Computed values

An O atom (bonded to 1 In and 3 Ga at 1.88 to 2.39 Å) in amorphous In-Ga mixed oxide with a molar In-to-Ga ratio of 1:2 (defect-free, quenched sample 3) was studied in HSE06 on r2SCAN geometries (remark: such values missed their lab check; a learned potential made the glass), where its ¹⁷O quadrupole coupling constant (C_Q) equals 2.70 MHz.

Within r2SCAN, an O atom (bonded to 3 In and 1 Ga; 3.73 Å from the defect) at an O vacancy holding one H (charge +1; as H on metal; the missing O was bonded to 2 In and 1 Ga; nearest metals Ga at 1.9 Å, In at 2.1 Å, In at 2.4 Å, Ga at 3.0 Å and In at 3.1 Å) in amorphous In-Ga mixed oxide with a molar In-to-Ga ratio of 2:1 (remark: such values missed their lab check; a learned potential made the glass) is found to have a ¹⁷O quadrupole coupling constant (C_Q) of 1.93 MHz and an EFG asymmetry parameter η of 0.38.

An O atom (bonded to 4 Zn; 2.62 Å from the defect) at interstitial H (charge -1; as H on metal; nearest metals Zn at 1.7 Å, In at 1.9 Å, Zn at 2.2 Å, Zn at 3.3 Å and Zn at 3.3 Å) in amorphous phase of In-Ga-Zn-O with 5:1:6 cation stoichiometry was studied in LAK on r2SCAN geometries (remark: such values missed their lab check; a learned potential made the glass; usually not the lowest form at this charge), where its ¹⁷O quadrupole coupling constant (C_Q) equals 1.01 MHz.

An O atom (bonded to 1 In, 1 Ga and 1 Zn; 2.93 Å from the defect) at an O vacancy with one H 2.3 Å away (charge -1; as H on metal; the missing O was bonded to 1 In, 2 Ga and 1 Zn; the metals nearest to the vacant site are Ga at 1.6 Å, In at 1.7 Å, Ga at 2.5 Å, Zn at 2.6 Å and In at 3.7 Å) in amorphous phase of In-Ga-Zn-O with 1:2:1 cation stoichiometry was studied in r2SCAN (remark: such values missed their lab check; a learned potential made the glass; metals trap two of the electrons, and in HSE06 such forms are almost never as stable as charge +1), where its ¹⁷O quadrupole coupling constant (C_Q) equals 4.11 MHz and its EFG asymmetry parameter η equals 0.31.

Within LAK on r2SCAN geometries, an O atom (bonded to 3 In and 1 Zn; 3.96 Å from the defect) at an O vacancy holding one H (charge -1; as H on metal; the missing O was bonded to 4 Zn; nearest metals Zn at 1.8 Å, Zn at 1.8 Å, Zn at 2.0 Å, Zn at 2.1 Å and Zn at 2.9 Å) in amorphous In-Zn mixed oxide with a molar In-to-Zn ratio of 1:2 (remark: such values missed their lab check; a learned potential made the glass; it may ionize in a larger cell; metals trap two of the electrons, and in HSE06 such forms are almost never as stable as charge +1) is found to have a ¹⁷O quadrupole coupling constant (C_Q) of -1.92 MHz.

An O atom (bonded to 4 In; 2.96 Å from the defect) at an O vacancy (charge +2; the missing O was bonded to 3 In; nearest metals In at 2.5 Å, In at 2.6 Å, In at 2.9 Å, Ga at 3.1 Å and In at 3.2 Å) in amorphous In-Ga oxide (In:Ga = 3:1) was studied in LAK on r2SCAN geometries (remark: such values missed their lab check; a learned potential made the glass; includes a lasting rearrangement of the glass), where its ¹⁷O quadrupole coupling constant (C_Q) equals -3.28 MHz.

An O atom (bonded to 2 Ga; 2.79 Å from the defect) at an O vacancy holding one H (charge -1; as H on metal; the missing O was bonded to 1 In and 2 Ga; nearest metals In at 1.8 Å, Ga at 2.0 Å, Ga at 2.2 Å, Ga at 3.3 Å and Ga at 3.5 Å) in amorphous In-Ga mixed oxide with a molar In-to-Ga ratio of 1:5 was studied in LAK on r2SCAN geometries (remark: such values missed their lab check; a learned potential made the glass; metals trap two of the electrons, and in HSE06 such forms are almost never as stable as charge +1), where its ¹⁷O quadrupole coupling constant (C_Q) equals -5.60 MHz.

An O atom (of a hydroxyl; neighbours Zn at 2.01 Å (which has 4 O), Zn at 2.10 Å (5 O), Zn at 2.11 Å (4 O); H at 0.974 Å; 0.97 Å from the defect) at interstitial H (charge -1; as a hydroxyl; nearest metals Zn at 2.4 Å, Zn at 2.4 Å, Zn at 2.6 Å, Zn at 2.8 Å and In at 2.9 Å) in amorphous In-Zn mixed oxide with a molar In-to-Zn ratio of 1:5 was studied in HSE06 on r2SCAN geometries (remark: such values missed their lab check; a learned potential made the glass; it may ionize in a larger cell; metals trap two of the electrons, and in HSE06 such forms are almost never as stable as charge +1), where its ¹⁷O quadrupole coupling constant (C_Q) equals -5.99 MHz and its EFG asymmetry parameter η equals 0.44.